Within DFT (r2SCAN), InMo6S8 Chevrel phase is found to have an imaginary part of the interband dielectric function at 0.5 eV of 20, an imaginary part of the interband dielectric function at 0.75 eV of 24, an imaginary part of the interband dielectric function at 1 eV of 13, an imaginary part of the interband dielectric function at 1.25 eV of 7.9, an imaginary part of the interband dielectric function at 1.5 eV of 7.4 and an imaginary part of the interband dielectric function at 2 eV of 12.
PdPtSb2 (P-3m1) was studied in DFT (r2SCAN), where its imaginary part of the interband dielectric function at 3 eV equals 8.6 and its imaginary part of the interband dielectric function at 5 eV equals 8.3.
YHfCu4 (P4/mmm) was studied in DFT (r2SCAN), where its imaginary part of the interband dielectric function at 3 eV equals 12 and its imaginary part of the interband dielectric function at 5 eV equals 11.
SrCaPtAl (R3m) was studied in r2SCAN+rVV10, where its imaginary part of the interband dielectric function at 3 eV equals 2.7 and its imaginary part of the interband dielectric function at 5 eV equals 3.7.
Within DFT (r2SCAN), Sc4NiRh (C2/c) is found to have an imaginary part of the interband dielectric function at 3 eV of 14 and an imaginary part of the interband dielectric function at 5 eV of 6.8.
Within DFT (r2SCAN), Sc2RhIrIn4 (Amm2) is found to have an imaginary part of the interband dielectric function at 0.5 eV of 49, an imaginary part of the interband dielectric function at 0.75 eV of 25, an imaginary part of the interband dielectric function at 1 eV of 15, an imaginary part of the interband dielectric function at 1.25 eV of 17, an imaginary part of the interband dielectric function at 1.5 eV of 20 and an imaginary part of the interband dielectric function at 2 eV of 23.
Within DFT (r2SCAN), BaPdPt (Imma) is found to have an imaginary part of the interband dielectric function at 0.5 eV of 18, an imaginary part of the interband dielectric function at 0.75 eV of 21, an imaginary part of the interband dielectric function at 1 eV of 19, an imaginary part of the interband dielectric function at 1.25 eV of 19, an imaginary part of the interband dielectric function at 1.5 eV of 22 and an imaginary part of the interband dielectric function at 2 eV of 24.
SrCa6Sn3N2 (Cmmm) was studied in DFT (r2SCAN), where its imaginary part of the interband dielectric function at 3 eV equals 11 and its imaginary part of the interband dielectric function at 5 eV equals 5.5.
Within DFT (r2SCAN), La8IrAg2 (C2/m) is found to have an imaginary part of the interband dielectric function at 0.5 eV of 84, an imaginary part of the interband dielectric function at 0.75 eV of 64, an imaginary part of the interband dielectric function at 1 eV of 49, an imaginary part of the interband dielectric function at 1.25 eV of 42, an imaginary part of the interband dielectric function at 1.5 eV of 36 and an imaginary part of the interband dielectric function at 2 eV of 21.
CaLaGa2 (Fm-3m) was studied in DFT (r2SCAN), where its imaginary part of the interband dielectric function at 3 eV equals 7.6 and its imaginary part of the interband dielectric function at 5 eV equals 3.9.
Within DFT (r2SCAN), HfRhIrIn (F-43m) is found to have an imaginary part of the interband dielectric function at 0.5 eV of 42, an imaginary part of the interband dielectric function at 0.75 eV of 23, an imaginary part of the interband dielectric function at 1 eV of 21, an imaginary part of the interband dielectric function at 1.25 eV of 13, an imaginary part of the interband dielectric function at 1.5 eV of 15 and an imaginary part of the interband dielectric function at 2 eV of 17.
Within r2SCAN+rVV10, Y2BiSb (R-3m) is found to have an imaginary part of the interband dielectric function at 3 eV of 13 and an imaginary part of the interband dielectric function at 5 eV of 9.1.